rev-vdW-DF2 gives SiIOC(CH3)(CHC(CH3)(O)) adsorbed on Sc/Si-terminated ScSi(010) (axes c < a < b) (remark: some starts fell apart, so it may be short-lived) a minimum bond length from adsorbed-species carbon to surface scandium of 2.43 Å, a minimum bond length from adsorbed-species oxygen to surface scandium of 2.01 Å, a shortest Si_ads–Si_surf distance of 2.47 Å, a minimum bond length from adsorbed-species silicon to surface scandium of 2.60 Å, a minimum bond length from adsorbed-species iodine to surface scandium of 2.92 Å and a r_max(C–C), adsorbate-internal bonds of 1.52 Å.